Calculated properties

| formula | space group | system | functional | remark | result |
|---|---|---|---|---|---|
| Ta5Fe | P4/mmm | - | LDA | - | calculated bandgap 0.00 eV |
| MgPtAs | F-43m | - | HSE | without LO-TO splitting | maximum zone-center phonon frequency (no LO-TO splitting) 266 1/cm |
| Bi₃SbO₂Te₄ | Cm, no. 8 | - | GGA-PBEsol | without LO-TO splitting | maximum zone-center phonon frequency (no LO-TO splitting) 505 1/cm |
| AlGa₂Sb₂As | Imm2, no. 44 | - | GGA-PBEsol | - | compression modulus 58 GPa |
| SnGaCu | P4/nmm, no. 129 | - | r²SCAN | - | crystallographic density D_x 7.334 g/cm³; mean NN distance 2.616 angstrom; lattice parameter a 4.352 angstrom; unit cell dimension c 6.024 angstrom; mean Sn-site bond distance (CN = 4) 2.754 angstrom |
| Sn₂InNi₃ | P6/mmm, no. 191 | (0001) in-plane biaxial strain of +3%, no out-of-plane cell relaxation | HSE | without LO-TO splitting | maximum zone-center phonon frequency (no LO-TO splitting) 231 1/cm |
| MoYO₃ | Pnma, no. 62 | +2.4% axial strain along [001] at fixed cross-section | GGA-PBEsol | not the ground state | calculated bandgap 0.00 eV |
| W₃Ta | Cmcm, no. 63 | - | r2SCAN+SOC | - | average DOS within approximately ±0.2 eV of the Fermi level 0.322 states/eV per atom |
| Hg₅MgSe₄Te₂ | P3m1, no. 156 | biaxially strained by +1% in the (0001) plane | r²SCAN | - | lattice parameter a 4.487 angstrom; unit cell dimension c 21.61 angstrom; crystallographic density D_x 7.044 g/cm³; mean NN distance 2.708 angstrom; shortest center-to-vertex distance in the Te coordination polyhedron 2.799 angstrom; distance from Te to its farthest first-shell neighbor 2.859 angstrom |
| HfCuGa5 | P4/mmm | - | r²SCAN | - | cell volume per atom 16.6 A^3/atom |
| Nb2WAl | Fm-3m | - | HSE | - | average DOS within approximately ±0.2 eV of the Fermi level 0.934 states/eV per atom; mean Fermi speed 3.413 10⁵ m/s |
| ordered Hf₀.₇₅Ti₀.₂₅O₂ | C2/m, no. 12 | - | GGA-PBEsol | - | lowest ω_opt(Γ) (< 0 if imaginary) 68.65 1/cm |